Simulation summary

PET-OMat-S (machine-learned potential) run on triclinic VCrP2Se8 (P1), neutral Cr-on-P antisite defect (Cr_P), 36-atom host supercell, chemical potentials taken from the elemental phases (remark: doubtful: it includes the strain energy of another functional's geometry) finished: formation enthalpy = -0.5 eV